{"compound": "Mg at the Mo Σ3 (112) symmetric tilt GB with [1-10] tilt axis (bcc)", "system": "substituting on the most open Mo site, one solute atom per 0.73 nm²", "method": "r²SCAN", "remark": "this method missed its lab check", "solute binding energy relative to a substitutional site in bulk Mo, negative if bound [eV]": 0.01}